compound & symmetry & functional & result \\
\hline
C20H22CuN4O8 & P-1, triclinic & DFT-HSE06 & theoretical least direct gap 3.31 eV \\
Cu2Ac2O5 & C2/m, monoclinic & DFT-HSE06 & theoretical least direct gap 3.10 eV; theoretical band gap with spin-orbit coupling 2.80 eV \\